{"formula": "CsBi₂F₇", "case": "thin film exposing the (100) face, about 7 Å thick (on the ordered crystal's own axes), with Cl for the outermost F", "xc": "DFT-PBEsol", "ionization potential [eV]": 7.28}
{"formula": "ZrTiS₄", "case": "atomically thin sheet", "xc": "DFT-PBEsol", "ionization potential [eV]": 6.01}
{"formula": "Sn₃S₄Se₂", "case": "S_Se⁰ in a sheet, 36-atom cell", "xc": "DFT-r2SCAN", "remark": "doubtful", "ionization potential [eV]": 6.69}
{"formula": "InGa₅Se₂S₄", "sg": "Cm", "case": "atomically thin sheet, 2 layers", "xc": "DFT (LDA)", "remark": "doubtful", "ionization potential [eV]": 6.15}